Calculated properties

| formula | symmetry | method | remark | energy of mixing ΔE_mix (reference states: ScRhZn4 and ScRhCd4, both in space group F-43m) [meV atom⁻¹] |
|---|---|---|---|---|
| ScRhZnCd3 | R3m | HSE06 hybrid DFT | doubtful: the cell and its end members may not have kept one structure | 28.54 |